DFT results

Crystal; Method; Remark; E_ad, free-atom reference (negative for exothermic adsorption) [eV]
single Os atom adsorbed on the pristine β-Si3N4(0001) surface; rev-vdW-DF2; "the same calculation in r2SCAN+rVV10 missed its lab check on metal adatoms; the surface is metastable, as it has a lower form"; -6.124